α-cristobalite SiO2(101) with 4.9 single silanols per nm², reaction O-Ge(OEt)3* + Se(SiMe3)2 → O-Ge(OEt)2(Se(SiMe3))* + SiMe3(OEt) (ligand swap with a co-reactant; following O-H* + Ge(OEt)4 → O-Ge(OEt)3* + EtOH; the grafted Ge is bonded to one O of the surface), 1.63 nm² cell
functional: r2SCAN+rVV10
remark: not checked against measurements
barrier height ΔE‡ referenced to the adsorbed reactant state: 1.17 eV
E_TS relative to the separated reactants: 0.48 eV
reverse activation energy relative to the adsorbed products: 1.54 eV
effective barrier with desorption included (largest climb from any state to a later one along the reaction path): 1.17 eV

bare Ge(111)-(2×2) surface with adatoms, reaction GeH3CH3(g) → GeH2CH3* + H* (dissociative adsorption; GeH2CH3 goes to the Ge rest atom and H to the Ge adatom) at an adatom and the nearest rest atom (bare Ge and bare Ge), 1.66 nm² cell
functional: RPBE//r2SCAN+rVV10
remark: r2SCAN+rVV10 missed its lab check on barriers; a lower path may exist
forward reaction barrier from the adsorbed state: 1.01 eV
transition state energy with respect to the isolated reactants: 1.19 eV
reverse barrier: 1.49 eV
overall kinetic barrier (largest cumulative energy climb between any state and a later one): 1.19 eV